First-principles data

compound  space group  system  method  result  observed
Sc2GaY3N6  Cm  -  PET-MAD-S 1.6+D3(BJ) (machine-learned potential)  min. optical phonon freq. at Γ (imag. as negative) 121.6 cm-1  -
tetragonal WSi2  I4/mmm  -1% biaxial strain in the (100) plane  MACE-MPA-0 (machine-learned potential)  min. optical phonon freq. at Γ (imag. as negative) 248.1 cm-1  -
NiCu2  I4/mmm  (001)-plane biaxial strain: +1.6%, cell clamped out of plane  PET-MAD-S 1.6 (machine-learned potential)  min. optical phonon freq. at Γ (imag. as negative) 149.7 cm-1  -
LISe (LiInSe2)  Pna2_1  (010)-plane biaxial strain: -3%, cell clamped out of plane  DFT (PBEsol)  min. optical phonon freq. at Γ (imag. as negative) 35.89 cm-1; average electronic part of the relative permittivity 6.079; isotropically averaged refractive index n(λ → ∞) 2.466  LiInSe2 (Pna21): refractive index = 2.2015 (single crystal, at 10000 nm, least principal value, as-grown crystal, n_X)